DFT results

Q: What does SevenNet-0 (machine-learned potential) give for NaLaHfZrO6 (F-43m)?
A: The formation energy is -3.12 eV per atom.

Task: estimate the rSCAN result for Pb3ZrTi2O9 (Pm, no. 6) (remark: doubtful: it includes the strain energy of another functional's geometry).
Answer: formation energy -2.64 eV per atom

Q: What does PBEsol give for LiAgO (F-43m)?
A: The formation energy is -0.68 eV per atom.

Task: estimate the optB86b-vdW result for ordered Sn0.125Ge0.875 (P3m1, no. 156).
Answer: formation energy 0.03 eV per atom

Task: estimate the PBE result for Fe5W3 (Im-3m, no. 229).
Answer: formation energy 0.16 eV per atom

Q: What does MACE-MPA-0 (machine-learned potential) give for Mo2Cr2CN3 (P-6m2) (P-6m2 order with 15% unlike pairs)?
A: The formation energy is -0.34 eV per atom.

Task: estimate the LDA result for La5Pb3Cl (P63/mcm) (remark: doubtful: it includes the strain energy of another functional's geometry).
Answer: formation energy -1.05 eV per atom

Task: estimate the MACE-MPA-0 (machine-learned potential) result for WNb2CN2 (Immm).
Answer: formation energy -0.53 eV per atom